Calculated properties

The (100) surface of Sr8Ag (I4/mmm) (6.8 Å film) was studied in HSE, where its density of electronic states g(E) within roughly 0.2 eV on either side of the Fermi level equals 0.921 states/eV per atom.